formula  space group  functional  result
HgFe5O8 (mercury iron oxide)  I-4m2, #119  PBE+U  volume 12.0 Å³ per atom
In5BSbPAs4  Pm, #6  PBEsol  formation energy 0.02 eV per atom